Computed values

lone W adatom on the Ag-alloyed Al(111) surface, with Ag in 25% of top-layer sites by transition-state theory on r2SCAN+rVV10 (remark: not checked against measurements; a lower site may have been missed; the adatom is metastable, as it's lower once it enters or rearranges the surface; functionals disagree on its spin; the added element's arrangement is assumed; the prefactor is assumed, and may be tenfold off) → rate per path of hopping in the easiest direction (25 °C) 650000 s⁻¹, rate per path of hopping in the easiest direction (100 °C) 2.1e+07 s⁻¹, rate per path of hopping in the easiest direction (250 °C) 1.1e+09 s⁻¹, rate per path of hopping in the easiest direction (400 °C) 1.1e+10 s⁻¹
Ni adatom on Au(111) by transition-state theory on r2SCAN+rVV10 (remark: this method missed its lab check on barriers) → rate per path of hopping in the easiest direction (25 °C) 4.8e+10 s⁻¹, rate per path of hopping in the easiest direction (100 °C) 1.1e+11 s⁻¹
adsorbed Mo monomer on compressively strained Ag(111) (3%, biaxial) by transition-state theory on PBEsol with r2SCAN+rVV10's prefactor (remark: not checked against measurements; only a scale, as the barrier is under 3 kT) → rate per path of hopping in the easiest direction (25 °C) 4.2e+11 s⁻¹, rate per path of hopping in the easiest direction (100 °C) 5.1e+11 s⁻¹, rate per path of hopping in the easiest direction (250 °C) 6.3e+11 s⁻¹, rate per path of hopping in the easiest direction (400 °C) 7.2e+11 s⁻¹
a single W adatom on Ta(110) with Ti in a quarter of its top layer by transition-state theory on PBEsol (remark: not checked against measurements; the added element's arrangement is assumed) → rate per path of hopping in the easiest direction (25 °C) 0.0078 s⁻¹, rate per path of hopping in the easiest direction (100 °C) 6.1 s⁻¹, rate per path of hopping in the easiest direction (250 °C) 12000 s⁻¹, rate per path of hopping in the easiest direction (400 °C) 810000 s⁻¹
adsorbed Co monomer on a pseudomorphic Zn double layer on Cu(111) by transition-state theory on r2SCAN+rVV10 (remark: not checked against measurements; the added element's arrangement is assumed; only a scale, as the barrier is under 3 kT) → rate per path of hopping in the easiest direction (25 °C) 5.1e+11 s⁻¹, rate per path of hopping in the easiest direction (100 °C) 6.8e+11 s⁻¹, rate per path of hopping in the easiest direction (250 °C) 9.6e+11 s⁻¹, rate per path of hopping in the easiest direction (400 °C) 1.2e+12 s⁻¹
Pt adatom on Zn(0001) by transition-state theory on PBEsol (remark: the same calculation in r2SCAN+rVV10 missed its lab check on barriers; the adatom is metastable, as it's lower once it enters or rearranges the surface; the prefactor is assumed, and may be tenfold off; only a scale, as the barrier is under 3 kT) → rate per path of hopping in the easiest direction (25 °C) 2.2e+12 s⁻¹, rate per path of hopping in the easiest direction (100 °C) 3.4e+12 s⁻¹, rate per path of hopping in the easiest direction (250 °C) 6e+12 s⁻¹, rate per path of hopping in the easiest direction (400 °C) 8.8e+12 s⁻¹
adsorbed Co monomer on compressively strained Ti(0001) (1.5%, biaxial) by transition-state theory on r2SCAN+rVV10 with PBEsol's prefactor (remark: not checked against measurements; functionals disagree on its spin; only a scale, as the barrier is under 3 kT) → rate per path of hopping in the easiest direction (100 °C) 2.3e+11 s⁻¹, rate per path of hopping in the easiest direction (250 °C) 4.7e+11 s⁻¹, rate per path of hopping in the easiest direction (400 °C) 7e+11 s⁻¹
adsorbed Ta monomer on compressively strained W(110) (3%, biaxial) by transition-state theory on RPBE with r2SCAN+rVV10's prefactor (remark: not checked against measurements) → rate per path of hopping in the easiest direction (25 °C) 3.5 s⁻¹, rate per path of hopping in the easiest direction (100 °C) 760 s⁻¹, rate per path of hopping in the easiest direction (250 °C) 350000 s⁻¹, rate per path of hopping in the easiest direction (400 °C) 1.1e+07 s⁻¹
a single Cr adatom on Ru(10-10) by transition-state theory on RPBE with PBEsol's prefactor (remark: the same calculation in r2SCAN+rVV10 missed its lab check on barriers; the slab's magnetism may be an artefact; only a scale, as the barrier is under 3 kT) → rate per path of hopping in the easiest direction (400 °C) 3.1e+11 s⁻¹
Si monomer on bare ZrN(100) by transition-state theory on rev-vdW-DF2 with r2SCAN+rVV10's prefactor (remark: the same calculation in r2SCAN+rVV10 missed its lab check on barriers; the program warned about an electronic state) → rate per path of hopping in the easiest direction (25 °C) 2.5e-18 s⁻¹, rate per path of hopping in the easiest direction (100 °C) 3.3e-12 s⁻¹, rate per path of hopping in the easiest direction (250 °C) 3.2e-05 s⁻¹, rate per path of hopping in the easiest direction (400 °C) 0.24 s⁻¹
Y adatom on Pt(111) by transition-state theory on PBEsol with r2SCAN+rVV10's prefactor (remark: the same calculation in r2SCAN+rVV10 missed its lab check on barriers; only a scale, as the barrier is under 3 kT) → rate per path of hopping in the easiest direction (400 °C) 1.4e+11 s⁻¹
Zr adatom on Os(0001) by transition-state theory on PBEsol with r2SCAN+rVV10's prefactor (remark: the same calculation in r2SCAN+rVV10 missed its lab check on barriers) → rate per path of hopping in the easiest direction (25 °C) 240000 s⁻¹, rate per path of hopping in the easiest direction (100 °C) 6.2e+06 s⁻¹, rate per path of hopping in the easiest direction (250 °C) 2.5e+08 s⁻¹, rate per path of hopping in the easiest direction (400 °C) 2e+09 s⁻¹
single Na_ad on bare, dimerized Ge(100) (buckled, p(2×2)) by transition-state theory on HSE06//r2SCAN+rVV10 with r2SCAN+rVV10's prefactor (remark: the same calculation in r2SCAN+rVV10 missed its lab check on barriers; it lies within the top layers, so is no ordinary adatom; may depend on the cell and k-mesh; only a scale, as the barrier is under 3 kT) → rate per path of hopping in the easiest direction (25 °C) 2.7e+11 s⁻¹, rate per path of hopping in the easiest direction (100 °C) 4e+11 s⁻¹, rate per path of hopping in the easiest direction (250 °C) 6.2e+11 s⁻¹, rate per path of hopping in the easiest direction (400 °C) 7.9e+11 s⁻¹
a single Si adatom on Ir(100) by transition-state theory on r2SCAN+rVV10 (remark: this method missed its lab check on barriers) → rate per path of hopping in the easiest direction (25 °C) 3.7e-10 s⁻¹, rate per path of hopping in the easiest direction (100 °C) 1.1e-05 s⁻¹, rate per path of hopping in the easiest direction (250 °C) 1.5 s⁻¹, rate per path of hopping in the easiest direction (400 °C) 1100 s⁻¹
Pb adatom on Fe(100) by transition-state theory on RPBE (remark: the same calculation in r2SCAN+rVV10 missed its lab check on barriers) → rate per path of hopping in the easiest direction (25 °C) 960000 s⁻¹, rate per path of hopping in the easiest direction (100 °C) 1.9e+07 s⁻¹, rate per path of hopping in the easiest direction (250 °C) 5.6e+08 s⁻¹, rate per path of hopping in the easiest direction (400 °C) 3.7e+09 s⁻¹
a single Fe adatom on Pd(111) by transition-state theory on PBEsol (remark: the same calculation in r2SCAN+rVV10 missed its lab check on barriers) → rate per path of hopping in the easiest direction (25 °C) 5.2e+09 s⁻¹, rate per path of hopping in the easiest direction (100 °C) 1.9e+10 s⁻¹, rate per path of hopping in the easiest direction (250 °C) 8.3e+10 s⁻¹